DFT results

| Formula | Space group | System | Functional | Specific surface energy [J/m2] |
|---|---|---|---|---|
| Mg5Si3 | I4/mcm | (1 1 4) surface | DFT (PBEsol) | 0.84 |